DFT results

PBEsol ΔSCF on r²SCAN+rVV10 geometries predicts that an Al atom (bonded to 3 C, and to 3 W of the surface) of intact adsorbed AlMe3 on bare W(110) (coverage 0.88 per nm²) (remark: not checked against measurements; at best metastable, as a reacted form is lower) has a core-level Al 2p3/2 binding-energy shift (relative to Al bonded to 3 C in gaseous AlMe3, after adding the adsorbate-free surface's work function) of -2.23 eV.

PBE0-D3(BJ)/SMD//B3LYP-D4 predicts that acidic hydrolytic cleavage of the Ge-O bond joining GeF₃ and OSi(OH)₃ by H₃O⁺ in aqueous solution, as a cluster model of germanium silicate (explicit solvation by 3 further H2O, 1 mol dm⁻³ etchant, by an associative mechanism) (remark: this method missed its lab check; in ωB97M-V/SMD it lies below a neighboring minimum, so is no barrier from that side) has a ΔG(separated reactants → H-transfer TS3) at 25 °C of -2.0 kJ mol⁻¹.

transition-state theory on HSE06-D3(BJ)//r²SCAN+rVV10 gives the reaction NH3(g) + H* → NH2* + H2(g) (exchange with a surface group; the two bonds swap partners) at a surface Si atom on H-covered 4H-SiC(11-20) (1.07 nm² cell) (remark: not checked against measurements) a lg(r/s⁻¹) per vacant site for reaction from the gas phase at 1100 °C and 1 Torr of -4.5, a lg(r/s⁻¹) per vacant site for reaction from the gas phase at 1350 °C and 1 Torr of -3.2 and a lg(r/s⁻¹) per vacant site for reaction from the gas phase at 1600 °C and 1 Torr of -2.3.

RPBE on r²SCAN geometries predicts that Be migration by the interstitial mechanism in TiAlN2 in I41/amd (an ordered alloy) (remark: not checked against measurements) has a migration energy along [001] of 1.35 eV, a migration barrier in all three dimensions of 1.55 eV and a formation energy of the highest transition state for Be migration, referenced to bulk Be of 5.44 eV.

HSE06 hybrid DFT gives Zr_Si–N_O in alpha-quartz silica in P3₂21 (lowest-energy structure taken separately for each charge) (remark: the pair may not be bound; the supercell may bias an open shell's anisotropy; not checked against measurements) a lowest principal elastic dipole moment at charge 0 (positive sign: defect expands the lattice) of -0.5 eV, a median of the three elastic dipole tensor eigenvalues for the defect with charge 0 (positive when the crystal tends to expand) of 5.4 eV and an elastic dipole tensor, max. principal value (q = 0, > 0 for expansion) of 11.3 eV.

r²SCAN+rVV10 predicts that a free-standing (100) film of 6 cation layers cut from antipolar orthorhombic (Pbca) Hf0.5Zr0.5O2 (indexed on a 10.0 × 5.2 × 5.1 Å cell, Hf and Zr in alternate planes, at +3% biaxial strain, bare) (remark: not checked against measurements; it may have no barrier to the lower form; only metastable) has a surface formation energy (mean of both faces, relative to the equally strained crystal) of 2.03 J/m², a total energy minus that of the strain-free bulk P21/c structure of 692.2 meV per cation, a relative energy (vs. this slab's lowest-energy structure found) of 58 meV per cation and an absolute difference in E_vac between the top and bottom surfaces of 0.00 eV.

r2SCAN meta-GGA predicts that an O atom (neighbours In at 2.10 Å (which has 4 O), Zn at 2.13 Å (5 O), In at 2.27 Å (6 O), In at 2.29 Å (4 O); 3.31 Å from the defect) at an O vacancy with one H 3.5 Å away (charge 0; as H on metal; the missing O was bonded to 2 In, 1 Ga and 1 Zn; the metals nearest to the vacant site are Zn at 1.9 Å, In at 1.9 Å, Zn at 2.7 Å, In at 2.7 Å and In at 3.5 Å) in amorphous InGaZnO_x (In/Ga/Zn molar ratio 4/1/1) (remark: not checked against measurements; a learned potential made the glass; it may ionize in a larger cell; this form is never the stable one in HSE06) has a ¹⁷O isotropic hyperfine coupling constant of -63.8 MHz, a principal ¹⁷O HFCC (smallest in magnitude) of -54.4 MHz, a ¹⁷O HFC tensor principal value of intermediate magnitude of -54.6 MHz and a largest-magnitude principal component of the oxygen-17 hyperfine interaction of -82.4 MHz.

HSE06 ΔSCF on r²SCAN+rVV10 geometries predicts that a surface Y atom (bonded to 5 O, and to O of the adsorbate; 1.5 Å below the adsorbate-free surface's top heavy atom) beside reacted acetylacetone (enol) (split into C5H7O2 (on Y) and H (on O)) on hydroxylated bixbyite Y2O3(111), with 3.1 bridging OH per nm² (coverage 0.52 per nm²) (remark: its lab check passed, but had no case like this; other products may be lower; less sure for a transition metal in a compound) has a binding energy offset of the yttrium 3d5/2 photoemission peak from the substrate's own peak of 0.42 eV.